First-principles data

ScNiB4 (space group Pbam), (010) surface, ending in B over B and Sc | DFT (r2SCAN) | surface energy per unit area: 3.12 J m-2
YCoSn (space group Pnma), (100)-oriented surface, top layer Y, then Co | DFT (r2SCAN) | surface energy per unit area: 1.41 J m-2
Ag2HgSiSe2S2 (space group C2), (100)-oriented surface, top layer a half layer of Ag, then Se | DFT (r2SCAN) | surface energy per unit area: 0.27 J m-2
MgGa2 (space group P63/mmc), (0001)-oriented surface, top layer a half layer of Mg, then Ga | DFT (r2SCAN) | surface energy per unit area: 0.89 J m-2
Sr2Sb2O5 (space group Pnma), (100) surface, ending in O over 2 Sb | DFT (r2SCAN) | surface energy per unit area: 0.16 J m-2
DyCrB4 (space group Pbam), (211) surface, ending in DyCrB4 over DyCrB4 | DFT (r2SCAN) | surface energy per unit area: 2.61 J m-2
ordered Mg0.5Hg0.5S (space group P-4m2), (112)-oriented surface, top layer MgHgS2, then MgHgS2 | DFT (r2SCAN) | surface energy per unit area: 0.45 J m-2
Ba10Bi4O3 (space group I4/mmm), (103)-oriented surface, top layer a half layer of Ba, then BaO | r²SCAN+rVV10 | surface energy per unit area: 0.56 J m-2